DFT results

KSbS₂ (C2/c) by BLYP → directionally averaged hole effective mass (harmonic mean) 0.953 m_e